Computed values

With r2SCAN+rVV10, we obtain for one HCl molecule on free-standing monolayer h-BN with a triangular 16-atom hole (ten B and six N) whose 12 rim atoms are replaced by O (at the top of the barrier to passing through, sides of the relaxed defect inequivalent, one called upper) a pore widening, taken as the average in-plane shift of the nearest atoms away from the guest of 0.00 Å, a greatest distance by which a membrane atom is displaced of 0.02 Å, a sheet deformation energy of 0.01 eV and a total spin moment Ms of 0.00 μB.